crystal; system; functional; DOS within ~0.2 eV of EF [states/eV per atom]; near-EF spin polarization [%]; largest local magnetic moment (spin contribution) [Bohr magnetons]; binding energy per unit area between the two layers [J m⁻²]
Mn2SSe2; atomically thin sheet, bilayer, parallel stacking, Se over S; DFT (LDA); 0.808; 14.09; 2.994; 0.373